According to HSE06 ΔSCF on r2SCAN+rVV10 geometries, a surface Ga atom (bonded to 3 O, and to Cl of the adsorbate; 0.1 Å below the adsorbate-free surface's top heavy atom) beside reacted Cl2 (split into Cl (on O) and Cl (on Ga)) on clean β-Ga2O3(010) slab (at a coverage of 0.73/nm²) (remark: its lab check passed, but had no case like this; the surface is metastable, as it has a lower form; its calibration, in a metal, may not carry over; other products may be lower) has a core-level Ga 2p3/2 binding energy (from the vacuum level of the adsorbate-free surface, calibrated to one measured line) of 1123.41 eV.
According to r2SCAN ΔSCF on r2SCAN+rVV10 geometries, a surface Ga atom (bonded to 3 O, and to N of the adsorbate; 1.3 Å below the adsorbate-free surface's top heavy atom) beside the adsorbed product of the step O-Sn(iPr)(NMe2)2* + H2O → O-Sn(iPr)(NMe2)(OH)* + HNMe2 (earlier: Sn(iPr)(NMe2)3 binds at O-H and loses NMe2 as HNMe2) on am-InGaZnO4 with a surface OH concentration of 6.9 per nm² (at a coverage of 0.86/nm²) (remark: its lab check passed, but had no case like this; one small patch, and a learned potential made the glass; the surface is metastable, as it has a lower form; its calibration, in a metal, may not carry over; the product may have lower forms) has a core-level Ga 2p3/2 binding energy (from the vacuum level of the adsorbate-free surface, calibrated to one measured line) of 1122.15 eV.